First-principles data

LiAcPu2N4 [Cmcm] was studied in HSE, where its computed minimum vertical gap between the valence and conduction bands equals 0.50 eV.
Within HSE, TlCoInF$_{6}$ [C2/m] is found to have a computed minimum vertical gap between the valence and conduction bands of 3.90 eV and a computed energy gap including spin-orbit interaction of 3.61 eV.
Within HSE, Ba3MgRu2O9 [P-3m1] is found to have a computed minimum vertical gap between the valence and conduction bands of 2.57 eV.
Within r2SCAN+rVV10, C$_{9}$H$_{11}$BrN$_{2}$O$_{4}$ [P2$_{1}$] is found to have a computed minimum vertical gap between the valence and conduction bands of 3.17 eV.
Cs$_{2}$TlAlH$_{6}$ [Fm$\bar{3}$m] was studied in HSE, where its computed minimum vertical gap between the valence and conduction bands equals 2.65 eV, its computed energy gap including spin-orbit interaction equals 1.62 eV and its computed spin-orbit-corrected direct band-gap energy equals 2.08 eV.
Within HSE, C$_{12}$H$_{19}$NO$_{7}$ [P2$_{1}$] is found to have a computed minimum vertical gap between the valence and conduction bands of 6.10 eV and a computed energy gap including spin-orbit interaction of 6.10 eV.
Within HSE, FeTaTe2 [Cm] is found to have a computed minimum vertical gap between the valence and conduction bands of 0.24 eV.
Within r2SCAN+U, TlCu$_{5}$V$_{3}$O$_{13}$ [P$\bar{1}$] is found to have a computed minimum vertical gap between the valence and conduction bands of 1.74 eV and a computed energy gap including spin-orbit interaction of 1.72 eV.
KIrHCl$_{6}$ [P1] was studied in r2SCAN+rVV10, where its computed minimum vertical gap between the valence and conduction bands equals 0.41 eV.
Within HSE, BaAu2VSe4 [I222] is found to have a computed minimum vertical gap between the valence and conduction bands of 0.47 eV.
Na$_{3}$Li$_{2}$I$_{3}$Br$_{2}$ [I4/mmm] was studied in HSE, where its computed minimum vertical gap between the valence and conduction bands equals 4.73 eV, its computed energy gap including spin-orbit interaction equals 4.37 eV and its computed spin-orbit-corrected direct band-gap energy equals 4.37 eV.
Within HSE, CaMg$_{4}$S$_{5}$ [C2/m] is found to have a computed minimum vertical gap between the valence and conduction bands of 4.50 eV and a computed energy gap including spin-orbit interaction of 4.15 eV.
Cs2NiO2 [I4/mmm] was studied in HSE, where its computed minimum vertical gap between the valence and conduction bands equals 4.21 eV.
Within HSE, Ca$_{3}$LaP$_{2}$N [Immm] is found to have a computed minimum vertical gap between the valence and conduction bands of 1.50 eV and a computed energy gap including spin-orbit interaction of 1.43 eV.
Within HSE, NpBr$_{4}$F [I4/m] is found to have a computed minimum vertical gap between the valence and conduction bands of 1.77 eV.
Within r2SCAN+rVV10, Rb$_{2}$TiBr$_{5}$Cl [I4mm] is found to have a computed minimum vertical gap between the valence and conduction bands of 1.70 eV.
Within HSE, Pu$_{2}$(CN$_{2}$)$_{3}$ [C2/m] is found to have a computed minimum vertical gap between the valence and conduction bands of 2.76 eV.
C$_{10}$H$_{16}$ClN [P2$_{1}$] was studied in HSE, where its computed minimum vertical gap between the valence and conduction bands equals 5.43 eV and its computed energy gap including spin-orbit interaction equals 5.43 eV.
Within HSE, Ba$_{2}$MgSb$_{2}$ [Cmc2$_{1}$] is found to have a computed minimum vertical gap between the valence and conduction bands of 1.47 eV, a computed energy gap including spin-orbit interaction of 1.04 eV and a computed spin-orbit-corrected direct band-gap energy of 1.29 eV.
Nb$_{2}$O$_{3}$ [R$\bar{3}$] was studied in GW (G₀W₀@HSE06), where its computed minimum vertical gap between the valence and conduction bands equals 0.71 eV, its quasiparticle weight at the valence band maximum equals 0.72, its quasiparticle renormalization factor Z at the CBM equals 0.69, its computed energy gap including spin-orbit interaction equals 0.59 eV and its computed spin-orbit-corrected direct band-gap energy equals 0.71 eV.
C$_{6}$H$_{8}$CuN$_{10}$O$_{2}$ [P2$_{1}$/c] was studied in HSE, where its computed minimum vertical gap between the valence and conduction bands equals 4.12 eV.
K$_{2}$ZnSnF$_{6}$ [R$\bar{3}$] was studied in HSE, where its computed minimum vertical gap between the valence and conduction bands equals 4.91 eV, its computed energy gap including spin-orbit interaction equals 4.34 eV and its computed spin-orbit-corrected direct band-gap energy equals 4.88 eV.
Within HSE, CsAlP$_{2}$Se$_{3}$S$_{4}$ [C2] is found to have a computed minimum vertical gap between the valence and conduction bands of 2.95 eV and a computed energy gap including spin-orbit interaction of 2.93 eV.
K$_{2}$LiVO$_{4}$ [Cmc2$_{1}$] was studied in HSE, where its computed minimum vertical gap between the valence and conduction bands equals 5.63 eV and its computed energy gap including spin-orbit interaction equals 5.60 eV.